Computed values

rhombohedral Y3Rh7Cu2 (#166) / r²SCAN / B0: 169 GPa
orthorhombic V2Rh3 (#71) / r²SCAN / B0: 253 GPa
hexagonal Ir6In5B2 (#189) / r²SCAN / B0: 177 GPa
hexagonal La3Pd2In3 (#189) / r²SCAN / B0: 67 GPa
Fe3Co (R-3m) / r²SCAN / B0: 195 GPa
triclinic Rb4B9S9 (#2) / r²SCAN / B0: 15 GPa
SrSnSi3O9 (P-6c2) / r²SCAN / B0: 119 GPa
monoclinic AgSeF5 (#9) / r²SCAN / B0: 17 GPa